compound  system  method  remark  result
180° domain wall on (100) in polar orthorhombic (Pca21) Hf0.5Zr0.5O2  with the tetragonal pattern kept and the polar layers in register, cations ordered in planes that alternate along c, at -3% biaxial strain across the polar axis  r2SCAN+rVV10  not checked against measurements  polarization change across the domain wall, O staying in its cation tetrahedron 127.5 μC/cm²; interfacial expansion normal to the DW -1 pm
180° domain wall on (110) in polar orthorhombic (Pca21) Zr0.75Hf0.25O2  a twin that exchanges a and b, by the operation (b,-a,-c), cations ordered with one Hf in each 12-atom cell  r²SCAN  not checked against measurements  polarization change across the domain wall, O staying in its cation tetrahedron 103.6 μC/cm²
the 180° domain wall on (110) in polar orthorhombic (Pca21) HfO2  a twin that exchanges a and b, by the operation (b,-a,-c)  r2SCAN+rVV10  not checked against measurements  polarization change across the domain wall, O staying in its cation tetrahedron 108.0 μC/cm²; interfacial expansion normal to the DW 7 pm
180° wall between polar domains on the (21-30) plane of wurtzite AgI  IDB* wall with one kink per 2.5 unit cells, moving by kink propagation  r2SCAN+rVV10  not checked against measurements  polarization difference across the domain wall 43.6 μC/cm²